Within DFT-r2SCAN, an O atom (bonded to 1 In, 1 Ga and 2 Zn; 3.13 Å from the defect) at an O vacancy (charge +2; the missing O was bonded to 3 In and 1 Zn; nearest metals In at 1.8 Å, Zn at 2.2 Å, In at 2.4 Å, In at 2.6 Å and Zn at 3.3 Å) in amorphous InGaZnO$_{4}$ generated with a cooling rate of 270 K/ps (remark: not checked against measurements; a learned potential made the glass; includes a lasting rearrangement of the glass; without the cell's charged background, about 0.2 eV higher per unit of positive charge; with the core hole its sign may differ) is found to have an initial-state O 1s core-level binding energy shift relative to the O average in the defect-free film of 0.19 eV and an O 1s binding energy shift in the initial-state approximation, relative to the same atom without the defect of 0.15 eV. An O atom (bonded to 3 In; 2.75 Å from the defect) at an O vacancy (charge +2; the missing O was bonded to 4 In; nearest metals In at 2.1 Å, In at 2.5 Å, In at 2.6 Å, In at 2.7 Å and Zn at 3.6 Å) in amorphous In-Ga-Zn oxide (In:Ga:Zn = 2:1:1) was studied in DFT-r2SCAN (remark: not checked against measurements; a learned potential made the glass; without the cell's charged background, about 0.2 eV higher per unit of positive charge; with the core hole its sign may differ), where its initial-state O 1s core-level binding energy shift relative to the O average in the defect-free film equals 0.09 eV and its O 1s binding energy shift in the initial-state approximation, relative to the same atom without the defect equals 0.51 eV. An O atom (bonded to 3 In; 3.96 Å from the defect) at an O vacancy holding one H (charge +1; as H on metal; the missing O was bonded to 3 In; nearest metals In at 1.6 Å, In at 2.2 Å, In at 2.4 Å, In at 3.1 Å and In at 3.8 Å) in amorphous In2O3 was studied in DFT-r2SCAN (remark: not checked against measurements; a learned potential made the glass; includes a lasting rearrangement of the glass; without the cell's charged background, about 0.2 eV higher per unit of positive charge; with the core hole its sign may differ), where its initial-state O 1s core-level binding energy shift relative to the O average in the defect-free film equals -0.32 eV and its O 1s binding energy shift in the initial-state approximation, relative to the same atom without the defect equals 0.14 eV. An O atom (bonded to 3 Ga; 2.94 Å from the defect) at an O vacancy holding one H (charge +1; as H on metal; the missing O was bonded to 2 In and 1 Ga; nearest metals Ga at 1.9 Å, In at 2.2 Å, In at 2.4 Å, Ga at 3.0 Å and Ga at 3.4 Å) in non-crystalline In-Ga oxide of metal composition In:Ga = 1:2 was studied in DFT-r2SCAN (remark: not checked against measurements; a learned potential made the glass; without the cell's charged background, about 0.2 eV higher per unit of positive charge; with the core hole its sign may differ), where its initial-state O 1s core-level binding energy shift relative to the O average in the defect-free film equals 0.32 eV and its O 1s binding energy shift in the initial-state approximation, relative to the same atom without the defect equals 0.15 eV.